With PBEsol, we obtain for the neutral Scᵢ defect in Sc₂Ni₅Cu₅ (space group Pmmm, no. 47) (pure-element reservoirs, 24-atom supercell) a formation energy of 0.57 eV.

Calculations on the (112̄0) SrTiSb₂ surface (space group R3̄m, no. 166) (4.1 Å thick layer) with r2SCAN yield a calculated band gap of 0.88 eV.

With r2SCAN, we obtain for a neutral Ge vacancy (site 1 of 2) in a sheet of SnGeSe2 (32-atom cell, from the pure elements) (remark: doubtful: it includes the strain energy of another functional's geometry) a formation energy of 0.78 eV.

With PBEsol, we obtain for the neutral Hᵢ defect in RbMgIrCl₆ (space group P312, no. 149) (pure-element reservoirs, 27-atom supercell) a formation energy of 1.01 eV.

Calculations on the Fe_{Pt} defect in sudovikovite (platinum diselenide) (1 out of 9) with rev-vdW-DF2 yield a substitution energy E_sub of 0.33 eV.

With HSE06, we obtain for the (112̄0) LaPdAuAg surface (space group R3m, no. 160) (9.2 Å thick layer) a calculated band gap of 0.00 eV.

With PBEsol, we obtain for VPd₁₂ (space group Im3̄, no. 204) a Poisson's ratio (Voigt–Reuss–Hill average) of 0.362.

Calculations on the (001) surface of RbHgSbSe3 (space group P21/c) (8.4 Å film) with r2SCAN yield a surface energy γ of 0.18 J/m².